Calculations on Li3BN2 (P42/mnm) with derived from HSE06, and from the study of self-trapping (r2SCAN, with the carrier's self-interaction removed) yield a theoretical band gap minus the self-trapped hole level depth of 3.52 eV. Calculations on Br1 In1 O1 (Pmmn) with derived from HSE06, and from the study of self-trapping (r2SCAN+rVV10, with the carrier's self-interaction removed) yield a theoretical band gap minus the self-trapped hole level depth of 1.90 eV.